compound & case & method & remark & shortest P-Si distance from the solute [angstrom] & shortest P-O distance from the solute [angstrom] & net Bader charge of the P solute [e] & Voronoi volume V$_{V}$ of solute P [Å3] \\
\hline
P substituting for Ni at the coincidence interface of Si-terminated NiSi2(111) with O-terminated α-quartz SiO2(0001) & most stable site, one solute atom per 0.88 nm², matched at 7:4 surface cells, rotated by 19.1°, SiO2 strained by 2.4% and 2.4% & r2SCAN & an idealized interface, with no sites tried inside the SiO2; the partner has distorted & 2.18 & 2.77 & -1.55 & 18.1 \\